{"compound": "CrTiO2N", "space_group": "Cc", "method": "PBEsol", "formation energy from the elements [eV per atom]": -2.01}
{"compound": "CoGa(BO3)2", "space_group": "R-3", "method": "r²SCAN+U", "formation energy from the elements [eV per atom]": -2.15}
{"compound": "Tl2PbO2", "space_group": "Cm", "method": "rev-vdW-DF2", "formation energy from the elements [eV per atom]": -0.80}
{"compound": "Zr3TiO8", "space_group": "P21/c", "method": "r²SCAN+rVV10", "formation energy from the elements [eV per atom]": -3.66}
{"compound": "RuAl3", "space_group": "P42/mnm", "method": "r²SCAN", "formation energy from the elements [eV per atom]": -0.52}
{"compound": "ordered Nb3In0.5Al0.5", "space_group": "Pm-3", "method": "r²SCAN", "formation energy from the elements [eV per atom]": -0.14}
{"compound": "CaPt2Be2", "space_group": "I4/mmm", "method": "r²SCAN", "formation energy from the elements [eV per atom]": -0.75}
{"compound": "Ga2SnTe", "space_group": "I-42d", "method": "r²SCAN+rVV10", "formation energy from the elements [eV per atom]": -0.17}